zinc-blende GaAs in F-43m, B on Ga's site next to a vacancy of As, charge 0, spin 1/2, about Cs symmetry, nucleus: As with 4 Ga at 2.45 to 2.46 Å, 5.87 Å from the atom with the most spin, mean of 2 alike / HSE (remark: this charge is never the stable one) / quadrupole coupling constant e²qQ/h of ⁷⁵As 9.47 MHz / EFG asymmetry parameter η 0.15 / site spin magnetisation (Voronoi-cell integration) 0.020 electrons / local s-channel spin population (PAW-sphere projection) 0.004 electrons / l = 1 component of the spin population in the atom's PAW sphere 0.008 electrons
4H-SiC in P63mc, As on Si's site next to Ti on Si's site, 4H polytype, charge 0, spin 1/2, on the hexagonal site of Si and the quasi-cubic site of Si, about Cs symmetry, nucleus: As with 4 C at 1.89 to 1.94 Å, part of the defect, 3.2 Å from the atom with the most spin / HSE / quadrupole coupling constant e²qQ/h of ⁷⁵As -35.9 MHz / EFG asymmetry parameter η 0.14 / site spin magnetisation (Voronoi-cell integration) 0.024 electrons / local s-channel spin population (PAW-sphere projection) 0.011 electrons / l = 1 component of the spin population in the atom's PAW sphere 0.006 electrons / d contribution to the site's PAW-sphere spin magnetisation 0.002 electrons
diamond-cubic germanium, (As_Ge–V_Ge) defect complex, at the measured lattice, charge -2, spin 1/2, about Cs symmetry, nucleus: As with 3 Ge at 2.47 to 2.48 Å, part of the defect, 3.52 Å from the atom with the most spin / PBEsol on HSE06 geometries (remark: probably depends on the cell's size; sensitive to the k-mesh) / quadrupole coupling constant e²qQ/h of ⁷⁵As -74.4 MHz / site spin magnetisation (Voronoi-cell integration) 0.007 electrons
α-quartz SiO2 in P3221, As on Si's site next to Zr on Si's site, charge 0, spin 1/2, about C1 symmetry, nucleus: As with 4 O at 1.72 to 1.86 Å, part of the defect and with the most spin / PBEsol on HSE06 geometries (remark: this charge is never the stable one) / quadrupole coupling constant e²qQ/h of ⁷⁵As -94.0 MHz / site spin magnetisation (Voronoi-cell integration) 0.403 electrons